First-principles data

## Na₅Hf₂F₁₃ in C2/m, H at an interstitial site (Hᵢ)
HSE06 results
(1+/1−) level relative to the valence band maximum: 6.05 eV
(1+/1−) level's depth below the conduction band minimum: 2.97 eV

## rhombohedral Bi2Te3 in R-3m, Bi vacancy
HSE06 results
(3+/1+) level relative to the valence band maximum: 0.03 eV
(3+/1+) level's depth below the conduction band minimum: 0.84 eV
(1+/3−) level relative to the valence band maximum: 0.41 eV
(1+/3−) level's depth below the conduction band minimum: 0.45 eV

## monoclinic lithium metatitanate (001) surface, terminated by a half-occupied layer of Li, with 3 O beneath
r2SCAN results
outward displacement of the outermost Li atoms relative to the slab centre: -0.43 angstrom

## LiAlSi2O6 in C2/c, O vacancy, site 8f at 0.13 0.27 0.7, in the growth that favours it most
r²SCAN with HSE06 band edges results
remark: further charges may be stable
E_form (EF at midgap): 1.56 eV

## Ba2NiWO6 in Fm-3m, neutral Ba vacancy, Ba-rich
r²SCAN+U results
E_f: 10.02 eV

## YZnPO in R-3m, missing Zn atom (V_Zn)
HSE06 results
(0/1−) level relative to the valence band maximum: 0.02 eV
(0/1−) level's depth below the conduction band minimum: 2.02 eV
(1−/2−) level relative to the valence band maximum: 0.09 eV
(1−/2−) level's depth below the conduction band minimum: 1.95 eV

## Ba₈RhPtAu₂ (10-1) surface in P2/m, terminated by 2 Ba, with 2 Ba and RhPtAu₂ beneath
r2SCAN results
surface energy σ: 0.37 J m-2

## CaNiPt in Imma, (011) surface, ending in half a plane of Pt over Ca
r2SCAN results
direction-averaged surface stress (tensile positive): 2.6 N/m